Formula; Space group; Functional; Energy of formation [eV per atom]
AuInSb; R-3m, #166; HSE06; -0.10
PtNiCu2Al4; Pmmm, #47; r2SCAN; -0.55
Zr2AuCu; I4/mmm, #139; LDA; -0.35
InAl3P2SbAs; Cm, #8; HSE06; -0.47
La2Co4SbAs3; Amm2, #38; SevenNet-0 (machine-learned potential); -0.72
InAlB2Sb4; Pmm2, #25; PBEsol; 0.35
Nb2PtPd3; Pmm2; PBEsol; -0.54
Zr2TiAu; P4/mmm, #123; SOGGA; -0.30
Zr4PdPt3Ge4; P-43m, #215; PET-MAD-S 1.6 (machine-learned potential); -1.02
MgAu2Sn; Pm, #6; r2SCAN; -0.32
CsK2TlCl4; P2/m, #10; r2SCAN+SOC; -1.94
VMn3Sn2C2; P3m1, #156; r2SCAN; -0.10